Computed values

Within r²SCAN, a sheet of In3AlGa2S3Se3 is found to have a mean distance to the nearest neighbour of 2.484 Å, a height between the outermost atoms of 4.978 Å, a lattice constant a of 6.614 Å, a mean distance from Ga to its 4 nearest neighbours of 2.530 Å and a mean distance from Al to its 4 nearest neighbours of 2.500 Å.
Within GGA-PBE, the (110) surface of Ga2PSb in Pmn21 (10.7 Å film) is found to have a mean distance to the nearest neighbour of 2.433 Å, a distance between the film's outermost nuclei of 9.255 Å and a shortest distance between two atoms of 2.287 Å.
Within GGA-PBEsol, the (110) face of L21 MnFe₂Si (7.8 Å film) (remark: doubtful) is found to have a mean distance to the nearest neighbour of 2.357 Å, a distance between the film's outermost nuclei of 6.037 Å and a shortest distance between two atoms of 2.302 Å.
Within LDA, the (010) surface of TiTaW2 in Cmm2 (6.8 Å film) is found to have a mean distance to the nearest neighbour of 2.682 Å, a distance between the film's outermost nuclei of 4.580 Å and a shortest distance between two atoms of 2.667 Å.
The (010) surface of W3MoSi8 in Immm (3.9 Å film) was studied in GGA-PBE, where its mean distance to the nearest neighbour equals 2.515 Å, its distance between the film's outermost nuclei equals 2.492 Å and its shortest distance between two atoms equals 2.462 Å.
A slab cut parallel to the (101̄0) plane of niobium subcarbide (Nb₂C) (about 8 Å thick, with V for the outermost Nb) was studied in GGA-PBEsol, where its mean distance to the nearest neighbour equals 2.098 Å, its height between the outermost atoms equals 6.291 Å and its distance from a replaced site to the nearest atom of the rest of the film equals 2.003 Å.
The (111) face of cubic cadmium(II) fluoride (19.0 Å film) was studied in GGA-PBE, where its mean distance to the nearest neighbour equals 2.379 Å, its distance between the film's outermost nuclei equals 17.51 Å and its shortest distance between two atoms equals 2.378 Å.
Within PBE+D3(BJ), an atomically thin sheet of HgSiCSe in R3m (2 layers) is found to have a mean distance to the nearest neighbour of 2.072 Å, a height between the outermost atoms of 9.641 Å and a mean spacing of the layers of 6.344 Å.
Within GGA-PBEsol, the (100) surface of NbAs in I41md (3.4 Å film) is found to have a mean distance to the nearest neighbour of 2.502 Å, a distance between the film's outermost nuclei of 4.928 Å and a shortest distance between two atoms of 2.463 Å.
The (112̄0) face of CoNiAs₂ in P3̄m1 (5.4 Å film) was studied in GGA-PBE, where its mean distance to the nearest neighbour equals 2.307 Å, its distance between the film's outermost nuclei equals 3.681 Å and its shortest distance between two atoms equals 2.260 Å.
The (100) face of BiCuSeO in P4/nmm (4.0 Å film) was studied in GGA-PBE, where its mean distance to the nearest neighbour equals 2.248 Å, its distance between the film's outermost nuclei equals 2.181 Å and its shortest distance between two atoms equals 2.124 Å.
The (100) face of iron orthoniobate (FeNbO₄) in Cmmm (6.5 Å film) was studied in GGA-PBEsol (remark: not the ground state), where its mean distance to the nearest neighbour equals 1.868 Å, its distance between the film's outermost nuclei equals 6.075 Å and its shortest distance between two atoms equals 1.794 Å.
Within GGA-PBEsol, the (110) face of HfOs in Pm3̄m (6.8 Å film) is found to have a mean distance to the nearest neighbour of 2.740 Å, a distance between the film's outermost nuclei of 4.573 Å and a shortest distance between two atoms of 2.689 Å.
Within GGA-PBEsol, a (100) film of Sn (about 9 Å thick, with Ge for the outermost Sn) is found to have a mean distance to the nearest neighbour of 2.877 Å, a height between the outermost atoms of 4.809 Å and a distance from a replaced site to the nearest atom of the rest of the film of 2.877 Å.
Within r²SCAN, the (010) surface of PbCd4S5 in C2/m (3.9 Å film) is found to have a mean distance to the nearest neighbour of 2.495 Å, a distance between the film's outermost nuclei of 2.943 Å and a shortest distance between two atoms of 2.453 Å.
A slab cut parallel to the (0001) plane of elemental antimony (Sb) (about 7 Å thick, with As for the outermost Sb) was studied in GGA-PBEsol, where its mean distance to the nearest neighbour equals 2.812 Å, its height between the outermost atoms equals 4.795 Å and its distance from a replaced site to the nearest atom of the rest of the film equals 2.812 Å.
The (001) face of zirconium disilicide (ZrSi₂) in Cmcm (3.7 Å film) was studied in GGA-PBE, where its mean distance to the nearest neighbour equals 2.492 Å, its distance between the film's outermost nuclei equals 2.111 Å and its shortest distance between two atoms equals 2.351 Å.
An atomically thin sheet of WMoTe₄ in Cm (2 layers) was studied in PBE+D3(BJ), where its mean distance to the nearest neighbour equals 2.714 Å, its height between the outermost atoms equals 10.50 Å and its mean spacing of the layers equals 6.870 Å.
Within GGA-PBEsol, the (112̄0) face of PbCdSSe in R3m (6.3 Å film) is found to have a mean distance to the nearest neighbour of 2.594 Å, a distance between the film's outermost nuclei of 4.588 Å and a shortest distance between two atoms of 2.470 Å.
Within r²SCAN, the (100) face of hafnium silicon selenide (HfSiSe) in P4/nmm (9.0 Å film) is found to have a mean distance to the nearest neighbour of 2.641 Å, a distance between the film's outermost nuclei of 7.529 Å and a shortest distance between two atoms of 2.500 Å.
The (112̄0) face of In₃Ga₂P₂As₃ in R3m (4.1 Å film) was studied in r²SCAN, where its mean distance to the nearest neighbour equals 2.438 Å, its distance between the film's outermost nuclei equals 2.886 Å and its shortest distance between two atoms equals 2.319 Å.
Within GGA-PBEsol, the (0001) surface of NaBi3 in P63/mmc (11.2 Å film) is found to have a mean distance to the nearest neighbour of 3.337 Å, a distance between the film's outermost nuclei of 8.952 Å and a shortest distance between two atoms of 3.304 Å.
A sheet of BiSbTe3 in C2/m (1 layer) was studied in PBE+D3(BJ), where its mean distance to the nearest neighbour equals 3.025 Å, its height between the outermost atoms equals 7.508 Å, its lattice constant a equals 4.290 Å and its lattice constant b equals 7.449 Å.
An atomically thin sheet of MoReS₄ in Pmmn (1 layer) was studied in PBE+D3(BJ), where its mean distance to the nearest neighbour equals 2.391 Å, its height between the outermost atoms equals 3.304 Å, its lattice constant a equals 3.102 Å and its lattice constant b equals 5.494 Å.
Within GGA-PBE, the (100) face of CoNiSi₂ in Pmn2₁ (9.5 Å film) is found to have a mean distance to the nearest neighbour of 2.248 Å, a distance between the film's outermost nuclei of 7.757 Å and a shortest distance between two atoms of 2.199 Å.
The (010) face of Pb₅S₃Se₂ in Immm (12.2 Å film) was studied in r²SCAN, where its mean distance to the nearest neighbour equals 2.773 Å, its distance between the film's outermost nuclei equals 9.168 Å and its shortest distance between two atoms equals 2.712 Å.
Within GGA-PBEsol, the (100) face of HfSiS in P4/nmm (5.3 Å film) is found to have a mean distance to the nearest neighbour of 2.536 Å, a distance between the film's outermost nuclei of 3.569 Å and a shortest distance between two atoms of 2.490 Å.
The (112̄0) face of InAlPAs in R3m (6.1 Å film) was studied in GGA-PBEsol, where its mean distance to the nearest neighbour equals 2.414 Å, its distance between the film's outermost nuclei equals 4.598 Å and its shortest distance between two atoms equals 2.324 Å.
The (100) face of Hf₂CN in C2/m (4.9 Å film) was studied in GGA-PBE, where its mean distance to the nearest neighbour equals 2.227 Å, its distance between the film's outermost nuclei equals 3.178 Å and its shortest distance between two atoms equals 2.208 Å.
The (11-20) surface of wurtzite CuCl in P63mc (9.3 Å film) was studied in GGA-PBEsol, where its mean distance to the nearest neighbour equals 2.247 Å, its distance between the film's outermost nuclei equals 7.663 Å and its shortest distance between two atoms equals 2.230 Å.
The (110) surface of TiVGe4 in F222 (6.4 Å film) was studied in GGA-PBEsol, where its mean distance to the nearest neighbour equals 2.494 Å, its distance between the film's outermost nuclei equals 6.069 Å and its shortest distance between two atoms equals 2.465 Å.
The (112̄0) face of MgPb in R3̄m (3.6 Å film) was studied in GGA-PBE, where its mean distance to the nearest neighbour equals 2.929 Å, its distance between the film's outermost nuclei equals 1.946 Å and its shortest distance between two atoms equals 2.929 Å.